{"formula": "CoCuAl2", "sg": "I4/mmm", "xc": "TM", "D(E) averaged from about 0.2 eV below to about 0.2 eV above E_F [states/eV per atom]": 0.485}
{"formula": "RbFeF6", "sg": "R-3", "xc": "HSE06 hybrid DFT", "net magnetic moment μ [μB/atom]": 0.4}
{"formula": "HfSe2", "sg": "Pa-3", "xc": "r2SCAN+D3(BJ)", "K_0 [GPa]": 99}
{"formula": "Fe4Ni5", "sg": "I4/m", "xc": "GGA-PBEsol", "E_form [eV/atom]": 0.0}